Calculations on YTiZrIr2 in I-4m2 with GGA-PBEsol yield a min. optical phonon freq. at Γ (imag. as negative) of 79.70 1/cm.
Calculations on C4H10O in P1 (under an applied pressure of 3 GPa) with r2SCAN+D3(BJ) yield a min. optical phonon freq. at Γ (imag. as negative) of 87.03 1/cm.